Computed values

Within r²SCAN, chromium aluminium carbide (Cr2AlC) (R-3m) is found to have a √⟨u²⟩ per Cartesian component for Cr at 0 K of 0.038 angstrom, a √⟨u²⟩ per Cartesian component for Al at 0 K of 0.053 angstrom and a √⟨u²⟩ per Cartesian component for C at 0 K of 0.051 angstrom.

Within r²SCAN, Gd7O12 (R-3) is found to have a √⟨u²⟩ per Cartesian component for Gd at 0 K of 0.033 angstrom and a √⟨u²⟩ per Cartesian component for O at 0 K of 0.060 angstrom.

Within r²SCAN+rVV10, Ba2HfTe2S2 (I4/mmm) is found to have a √⟨u²⟩ per Cartesian component for Ba at 0 K of 0.041 angstrom, a √⟨u²⟩ per Cartesian component for Hf at 0 K of 0.033 angstrom, a √⟨u²⟩ per Cartesian component for Te at 0 K of 0.041 angstrom and a √⟨u²⟩ per Cartesian component for S at 0 K of 0.055 angstrom.

Within r²SCAN, LaPdIn2 (Cmcm) is found to have a √⟨u²⟩ per Cartesian component for La at 0 K of 0.039 angstrom, a √⟨u²⟩ per Cartesian component for Pd at 0 K of 0.042 angstrom and a √⟨u²⟩ per Cartesian component for In at 0 K of 0.041 angstrom.

Within r²SCAN, Pr2TiO5 (Pnma) is found to have a √⟨u²⟩ per Cartesian component for Pr at 0 K of 0.032 angstrom, a √⟨u²⟩ per Cartesian component for Ti at 0 K of 0.038 angstrom and a √⟨u²⟩ per Cartesian component for O at 0 K of 0.057 angstrom.

BaVN2 (Cmce) was studied in r²SCAN, where its √⟨u²⟩ per Cartesian component for Ba at 0 K equals 0.038 angstrom, its √⟨u²⟩ per Cartesian component for V at 0 K equals 0.039 angstrom and its √⟨u²⟩ per Cartesian component for N at 0 K equals 0.061 angstrom.

Within r²SCAN+U, Na4NiTeO6 (P-1) is found to have a √⟨u²⟩ per Cartesian component for Na at 0 K of 0.063 angstrom, a √⟨u²⟩ per Cartesian component for Ni at 0 K of 0.039 angstrom, a √⟨u²⟩ per Cartesian component for Te at 0 K of 0.029 angstrom and a √⟨u²⟩ per Cartesian component for O at 0 K of 0.054 angstrom.

RbLi2Ga2(BO3)3 (P2/c) was studied in r²SCAN, where its √⟨u²⟩ per Cartesian component for Rb at 0 K equals 0.054 angstrom, its √⟨u²⟩ per Cartesian component for Li at 0 K equals 0.078 angstrom, its √⟨u²⟩ per Cartesian component for Ga at 0 K equals 0.041 angstrom, its √⟨u²⟩ per Cartesian component for B at 0 K equals 0.055 angstrom and its √⟨u²⟩ per Cartesian component for O at 0 K equals 0.062 angstrom.

Within r²SCAN, CuAl2CrTi2S8 (Cm) is found to have a √⟨u²⟩ per Cartesian component for Cu at 0 K of 0.047 angstrom, a √⟨u²⟩ per Cartesian component for Al at 0 K of 0.052 angstrom, a √⟨u²⟩ per Cartesian component for Cr at 0 K of 0.042 angstrom, a √⟨u²⟩ per Cartesian component for Ti at 0 K of 0.045 angstrom and a √⟨u²⟩ per Cartesian component for S at 0 K of 0.048 angstrom.

gadolinium orthosilicate (Gd2SiO5) (C2/c) was studied in r²SCAN, where its √⟨u²⟩ per Cartesian component for Gd at 0 K equals 0.032 angstrom, its √⟨u²⟩ per Cartesian component for Si at 0 K equals 0.040 angstrom and its √⟨u²⟩ per Cartesian component for O at 0 K equals 0.058 angstrom.

V9S8 (P1) was studied in r²SCAN, where its √⟨u²⟩ per Cartesian component for V at 0 K equals 0.042 angstrom and its √⟨u²⟩ per Cartesian component for S at 0 K equals 0.047 angstrom.

Mn2Ga2Se5 (P-3m1) was studied in r²SCAN+rVV10, where its √⟨u²⟩ per Cartesian component for Mn at 0 K equals 0.055 angstrom, its √⟨u²⟩ per Cartesian component for Ga at 0 K equals 0.045 angstrom and its √⟨u²⟩ per Cartesian component for Se at 0 K equals 0.045 angstrom.